Computed values

hydroxyl-terminated wurtzite ZnO(0001) with bridging OH at a surface density of 5.6 nm⁻², surface Zn atom (bonded to 4 O; 1.3 Å below the adsorbate-free surface's top heavy atom; one of 3 alike) beside intact adsorbed SiH2I2, θ = 0.92 nm⁻²
functional: PBEsol ΔSCF on r²SCAN+rVV10 geometries
remark: its lab check passed, but had no case like this; the slab has an unscreened polarization field; the slab's own field lowers the top's lines by roughly 0.2 eV against the substrate's; at best metastable, as a reacted form is lower; a bond of the surface opens
core-level Zn 2p3/2 binding-energy shift (relative to the substrate's own line): 0.48 eV